Simulation summary

formula, space group, functional, volume [Å³ per atom]
calcium zinc nitride (CaZn2N2), #164, GGA-PBEsol, 12.1